Computed values

We ran BEEF-vdW on rev-vdW-DF2 geometries on an ordered monolayer of the carboxylic acid C13H10O2 (R-COOH → RCOO* + ½ H2, R = biphenyl-4-yl) on bare Ni(111) surface (3.21 molecules per square nanometre, with 1 in the computational cell) (remark: not checked against measurements; uncertain by about 0.2 μB) and found that its ΔM_spin of the FM slab upon adsorption is 0.1 μB per molecule.